{"compound": "CuSi₂P₃", "space_group": "Imm2", "system": "(001) surface plane", "method": "r2SCAN", "surface energy γ [J/m²]": 0.98}
{"compound": "spinel Sc₂CdSe₄", "system": "(100) surface plane", "method": "r2SCAN", "surface energy γ [J/m²]": 0.57}